Computed values

1. KFeH4P4O14 in P-1: r²SCAN+U+rVV10 shear elastic modulus 26 GPa, Young's modulus E 63 GPa
2. Mg3MnNi2 in Fd-3m: r2SCAN atomic volume 16 A^3/atom